1. Ta2NbMo2C5 (I4/mmm), -3% biaxial strain in the (001) plane: GGA-PBE density of states within about 0.2 eV of the Fermi level 0.351 states/eV per atom, energy relative to the unstrained cell 55.00 meV/atom, mean in-plane stress, positive in tension -28.49 GPa
2. rhombohedral Cs2LiOs2O6 (R-3): SevenNet-l3i5 (machine-learned potential) (remark: doubtful: it relaxed to a cell whose proportions differ from the given one's by over 8%) elastic constant C11 13.13 GPa, elastic constant C12 14.60 GPa, elastic constant C13 0.17 GPa, elastic constant C33 0.40 GPa, elastic constant C44 -0.14 GPa
3. rhombohedral RbGeI3 (R3m): r²SCAN energy of formation -1.02 eV/atom
4. tetragonal MgP2O6 (P42/mnm): GGA-PBEsol volume 8.1 Å³/atom
5. monoclinic Ag2CoSn (Pm): MACE-MPA-0 (machine-learned potential) (remark: without LO-TO splitting) top optical phonon 177 cm-1
6. cubic SrTiO3 (Pm-3m), started as Pm-3m: HSE calculated band gap 3.34 eV; vs experiment: band gap = 3.2 eV (cubic perovskite)
7. tetragonal BaSrNb2O6 (P4/mmm): GGA-PBEsol energy of formation -2.98 eV/atom
8. tetragonal Fe2CoNi (P4/mmm), +1.5% shear strain between [001] and [100]: PET-OMat-S (machine-learned potential) energy relative to the unstrained cell 0.828 meV/atom, shear stress 1.533 GPa